HSE06 run on HfZrO4 (space group Pc), C on O's site next to W on Hf's site, polar orthorhombic phase, Hf and Zr in alternate (001) planes, charge +1, spin 1/2, on the O site with 2 Hf and 1 Zr at a mean 2.11 Å, about C1 symmetry, nucleus: O with 2 Hf at 2.03 to 2.17 Å and 1 Zr at 2.15 Å, 2.7 Å from the atom with the most spin (remark: this charge is never the stable one) finished: ¹⁷O isotropic hyperfine coupling constant = -9.45 MHz, anisotropic ¹⁷O hyperfine coupling constant b (A∥ = a + 2b) = -3.88 MHz, nuclear quadrupole coupling constant of ¹⁷O = 1.81 MHz, η_Q = 0.36, net spin within the atom's Voronoi cell = 0.023 electrons, l = 0 projected spin population in the atom's PAW sphere = 0.001 electrons
HSE06 run on MgO (space group Fm-3m), Ga on Mg's site next to Ga on Mg's site, charge +1, spin 1/2, about C2v symmetry, nucleus: O with 1 Ga at 2.04 Å and 5 Mg at 2.11 to 2.19 Å, 4.74 Å from the atom with the most spin, mean of 2 alike (remark: this charge is never the stable one) finished: ¹⁷O isotropic hyperfine coupling constant = -10.5 MHz, anisotropic ¹⁷O hyperfine coupling constant b (A∥ = a + 2b) = -0.50 MHz, nuclear quadrupole coupling constant of ¹⁷O = -2.47 MHz, η_Q = 0.07, net spin within the atom's Voronoi cell = 0.004 electrons, l = 0 projected spin population in the atom's PAW sphere = 0.001 electrons
HSE06 run on alpha-Al2O3 (space group R-3c), Ni on Al's site, charge -2, spin 1/2, about C1 symmetry, nucleus: O with 3 Al at 1.77 to 1.87 Å, 2.37 Å from the atom with the most spin finished: ¹⁷O isotropic hyperfine coupling constant = -0.19 MHz, anisotropic ¹⁷O hyperfine coupling constant b (A∥ = a + 2b) = -1.28 MHz, nuclear quadrupole coupling constant of ¹⁷O = 3.11 MHz, η_Q = 0.56, net spin within the atom's Voronoi cell = 0.001 electrons, PAW-sphere p spin population of the atom = 0.002 electrons
DD-PBE0 on HSE06 geometries run on HfO2 (space group Pca21, #29), nitrogen-scandium pair (N_O–Sc_Hf), charge +3, spin 1/2, on the O site with 3 Hf at a mean 2.10 Å, about C1 symmetry, nucleus: O with 4 Hf at 2.11 to 2.34 Å, 3.61 Å from the atom with the most spin (remark: the electron may be partly the host's own) finished: ¹⁷O isotropic hyperfine coupling constant = -3.23 MHz, anisotropic ¹⁷O hyperfine coupling constant b (A∥ = a + 2b) = -1.64 MHz, nuclear quadrupole coupling constant of ¹⁷O = 0.93 MHz, net spin within the atom's Voronoi cell = 0.009 electrons
PBEsol on HSE06 geometries run on m-ZrO2, zirconium-site osmium (Os_Zr), charge 0, spin 1, about C1 symmetry, nucleus: O with 1 Os at 2.05 Å and 3 Zr at 2.18 to 2.33 Å, 2.05 Å from the atom with the most spin finished: ¹⁷O isotropic hyperfine coupling constant = -3.88 MHz, anisotropic ¹⁷O hyperfine coupling constant b (A∥ = a + 2b) = 3.76 MHz, nuclear quadrupole coupling constant of ¹⁷O = -2.59 MHz, net spin within the atom's Voronoi cell = 0.099 electrons
r²SCAN on HSE06 geometries run on alpha-quartz GeO2 (space group P3121), Y on Ge's site, charge +1, spin 1, about C1 symmetry, nucleus: O with 1 Ge at 1.71 Å and 1 Y at 2.07 Å, 2.78 Å from the atom with the most spin (remark: a lower, rearranged state exists; the ground state is unsure; in a test radical the isotropic part was over 25% off the all-electron value) finished: ¹⁷O isotropic hyperfine coupling constant = -12.7 MHz, anisotropic ¹⁷O hyperfine coupling constant b (A∥ = a + 2b) = -5.15 MHz
HSE06 run on beta-Ga2O3 (space group C2/m), F on O's site next to Mg on Ga's site, charge +1, spin 1/2, on the O site with 3 Ga at a mean 1.91 Å and the Ga site with 6 O at a mean 2.00 Å, about C1 symmetry, nucleus: O with 3 Ga at 1.85 to 1.93 Å, 2.77 Å from the atom with the most spin finished: ¹⁷O isotropic hyperfine coupling constant = -4.35 MHz, anisotropic ¹⁷O hyperfine coupling constant b (A∥ = a + 2b) = -5.52 MHz, nuclear quadrupole coupling constant of ¹⁷O = 6.68 MHz, η_Q = 0.13, net spin within the atom's Voronoi cell = 0.029 electrons, l = 0 projected spin population in the atom's PAW sphere = 0.001 electrons
PBEsol on HSE06 geometries run on HfSiO4 (space group I41/amd, #141), fluorine-nitrogen pair (F_O–N_O), charge -1, spin 1/2, about Cs symmetry, nucleus: O with 1 Si at 1.64 Å and 2 Hf at 2.07 to 2.34 Å, 2.88 Å from the atom with the most spin, mean of 2 alike (remark: this charge is never the stable one) finished: ¹⁷O isotropic hyperfine coupling constant = -43.2 MHz, anisotropic ¹⁷O hyperfine coupling constant b (A∥ = a + 2b) = -8.56 MHz, nuclear quadrupole coupling constant of ¹⁷O = -2.59 MHz, net spin within the atom's Voronoi cell = 0.067 electrons
DD-PBE0 on HSE06 geometries run on cubic Y2O3, yttrium-site zirconium (Zr_Y), charge 0, spin 1/2, on the Y site with 6 O at a mean 2.28 Å, about C3 symmetry, nucleus: O with 4 Y at 2.24 to 2.31 Å, 4.09 Å from the atom with the most spin, mean of 3 alike finished: ¹⁷O isotropic hyperfine coupling constant = -8.16 MHz, anisotropic ¹⁷O hyperfine coupling constant b (A∥ = a + 2b) = -1.87 MHz, nuclear quadrupole coupling constant of ¹⁷O = -0.80 MHz, net spin within the atom's Voronoi cell = 0.034 electrons